Computed values

At the r2SCAN+rVV10 level, a substrate-free Hf0.5Zr0.5O2 film with a thickness of 2 cation layers, cut parallel to the (100) plane of the polar Pca21 crystal (polar c axis, alternating Hf/Zr planes, 2 × (O → 2 F) per 26 Å² surface cell on each side) (remark: not checked against measurements) shows an interlayer spacing between cation layers 1 and 2 (numbered from the positively polarized surface) of 2.669 angstrom.